{"formula": "δ′-NbN", "case": "ε_[0001] = +2%, uniaxial", "xc": "MACE-MPA-0 (machine-learned potential)", "energy difference ΔE with respect to the unstrained lattice [meV atom⁻¹]": 5.818, "uniaxial stress (tension positive) [GPa]": 8.659}